* antipolar orthorhombic zirconia, (112) surface plane, outermost layer O, subsurface 2 O: r2SCAN surface energy γ 1.22 J m⁻²; vs expt.: ZrO2 (phase not stated): mean surface energy 0.6 J/m²